Sr2BiFeO6 (P21/c) was studied in r2SCAN+U, where its number of electrons in occupied 2p states per O atom equals 5.2 and its centre of gravity of the occupied O 2p states with respect to the top of the valence band equals -2.35 eV.